amorphous InGaZnO4 with a low mass density of 4.75 g cm⁻³, O atom (bonded to 1 Ga and 2 Zn; 3.11 Å from the defect) at an O vacancy holding one H (charge +1; as H on metal; the missing O was bonded to 1 Ga and 3 Zn; nearest metals Ga at 1.7 Å, Zn at 2.0 Å, Zn at 2.3 Å, Zn at 2.6 Å and Ga at 3.8 Å) by LAK on r2SCAN geometries (remark: such values missed their lab check; a learned potential made the glass) → ¹⁷O quadrupole coupling C_Q (eQV_zz/h) 3.44 MHz